Crystal & Space group & Theory & Volume-normalized absorption cross section of a small nanosphere in water (400–700 nm) [μm²/μm³] & Volume-normalized absorption cross section of a small nanosphere in water (700–1350 nm) [μm²/μm³] \\
\hline
SrZnSi & C2/m, No. 12 & r2SCAN & 10 & 3.1 \\